DFT results

HgCo(CO₃)₂ (R-3) | r2SCAN+U shifted to the HSE06 gap | refractive index in the long-wavelength limit: 1.88 | high-frequency dielectric constant: 3.55 | optical constant n at 589 nm: 1.92 | zero-frequency electronic birefringence Δn(0): 0.226 | Δn(589 nm): 0.245 | constringence: 29
CaAl₄S₇ (Pmn2₁) | r2SCAN shifted to the HSE06 gap | refractive index in the long-wavelength limit: 2.11 | high-frequency dielectric constant: 4.47 | optical constant n at 589 nm: 2.19 | zero-frequency electronic birefringence Δn(0): 0.015 | Δn(589 nm): 0.016 | constringence: 22
Rb₂CeSnSe₄ (P2/m) | r2SCAN+rVV10 shifted to the HSE06 gap | refractive index in the long-wavelength limit: 2.82 | high-frequency dielectric constant: 7.93 | optical constant n at 589 nm: 2.74 | zero-frequency electronic birefringence Δn(0): 0.793 | Δn(589 nm): 0.495 | threshold energy for direct absorption of 1 per micrometer: 0.94 eV
Rb₃UCl₇ (Cm) | r2SCAN+U shifted to the HSE06 gap | refractive index in the long-wavelength limit: 1.62 | high-frequency dielectric constant: 2.64 | optical constant n at 589 nm: 1.65 | zero-frequency electronic birefringence Δn(0): 0.022 | Δn(589 nm): 0.027 | constringence: 33
Fr2RbScF6 (Fm-3m) | r2SCAN shifted to the HSE06 gap | refractive index in the long-wavelength limit: 1.53 | high-frequency dielectric constant: 2.34 | optical constant n at 589 nm: 1.54 | constringence: 81 | threshold energy for direct absorption of 1 per micrometer: 8.52 eV | theoretical onset–gap separation (E_onset − E_gap): 0.15 eV
Rb₂CdO₂ (Pbcn) | r2SCAN shifted to the HSE06 gap | refractive index in the long-wavelength limit: 1.84 | high-frequency dielectric constant: 3.38 | optical constant n at 589 nm: 1.92 | zero-frequency electronic birefringence Δn(0): 0.111 | Δn(589 nm): 0.120 | threshold energy for direct absorption of 1 per micrometer: 2.79 eV
Na₂LiCoF₆ (I4/m) | r2SCAN+U shifted to the HSE06 gap | refractive index in the long-wavelength limit: 1.49 | high-frequency dielectric constant: 2.23 | optical constant n at 589 nm: 1.51 | zero-frequency electronic birefringence Δn(0): 0.005 | Δn(589 nm): 0.006 | constringence: 50
Ag₃CuO₂ (R-3m) | r2SCAN shifted to the HSE06 gap | refractive index in the long-wavelength limit: 2.48 | high-frequency dielectric constant: 6.13 | optical constant n at 589 nm: 2.68 | zero-frequency electronic birefringence Δn(0): 0.009 | Δn(589 nm): 0.072 | threshold energy for direct absorption of 1 per micrometer: 1.92 eV
LuMoO₄Cl (P-1) | r2SCAN shifted to the HSE06 gap | refractive index in the long-wavelength limit: 1.98 | high-frequency dielectric constant: 3.94 | optical constant n at 589 nm: 2.03 | zero-frequency electronic birefringence Δn(0): 0.083 | Δn(589 nm): 0.091 | constringence: 28
HgBeS2 (P-4m2) | r2SCAN shifted to the HSE06 gap | refractive index in the long-wavelength limit: 2.54 | high-frequency dielectric constant: 6.45 | optical constant n at 589 nm: 2.82 | zero-frequency electronic birefringence Δn(0): 0.157 | Δn(589 nm): 0.021 | threshold energy for direct absorption of 1 per micrometer: 2.12 eV
Ba5PuN4H2 (Amm2) | r2SCAN shifted to the HSE06 gap | refractive index in the long-wavelength limit: 2.43 | high-frequency dielectric constant: 5.88 | optical constant n at 589 nm: 2.77 | zero-frequency electronic birefringence Δn(0): 0.088 | Δn(589 nm): 0.235 | threshold energy for direct absorption of 1 per micrometer: 2.18 eV
Rb₃La₃NpS₈ (R-3m) | r2SCAN+rVV10 shifted to the HSE06 gap | refractive index in the long-wavelength limit: 2.00 | high-frequency dielectric constant: 4.02 | optical constant n at 589 nm: 2.07 | zero-frequency electronic birefringence Δn(0): 0.128 | Δn(589 nm): 0.148 | constringence: 22
ThTe3 (Cmcm) | r2SCAN+rVV10 shifted to the HSE06 gap | refractive index in the long-wavelength limit: 3.15 | high-frequency dielectric constant: 9.90 | optical constant n at 589 nm: 3.47 | zero-frequency electronic birefringence Δn(0): 0.935 | Δn(589 nm): 0.757 | threshold energy for direct absorption of 1 per micrometer: 1.47 eV
Cs2TiO(P2O7) (P212121) | r2SCAN shifted to the HSE06 gap | refractive index in the long-wavelength limit: 1.62 | high-frequency dielectric constant: 2.62 | optical constant n at 589 nm: 1.63 | zero-frequency electronic birefringence Δn(0): 0.063 | Δn(589 nm): 0.066 | constringence: 54
C15H22O2 (P21) | r2SCAN+rVV10 shifted to the HSE06 gap | refractive index in the long-wavelength limit: 1.64 | high-frequency dielectric constant: 2.68 | optical constant n at 589 nm: 1.66 | zero-frequency electronic birefringence Δn(0): 0.103 | Δn(589 nm): 0.112 | constringence: 42
BaCa₂(PO₄)₂ (R-3) | r2SCAN shifted to the HSE06 gap | refractive index in the long-wavelength limit: 1.72 | high-frequency dielectric constant: 2.95 | optical constant n at 589 nm: 1.73 | zero-frequency electronic birefringence Δn(0): 0.007 | Δn(589 nm): 0.007 | constringence: 73